compound; system; functional; remark; result
Cu-for-Al substitution at the (101)[010] symmetric tilt grain boundary in the θ phase CuAl2; replacing Al at a distance of 3.5 Å from the grain-boundary plane, 0.92 nm² per antisite atom; r²SCAN; "not checked against measurements; a lower structure of the clean boundary exists"; E_seg vs. substitutional solute in bulk CuAl2 (E_seg < 0: segregation favored) -0.08 eV
Cl substituting for Al at the coincidence interface of Al-terminated θ-CuAl2(001) with two sheets of graphene; one solute atom per 1.08 nm², matched at 3:20 surface cells, rotated by 15°, graphene strained by 3.5% and -0.4%; rev-vdW-DF2; "not checked against measurements; an idealized interface, with no sites tried inside the graphene; the solute relaxes over 1 Å off that site"; E_seg,min (from a substitutional site in bulk CuAl2, negative if bound) -1.92 eV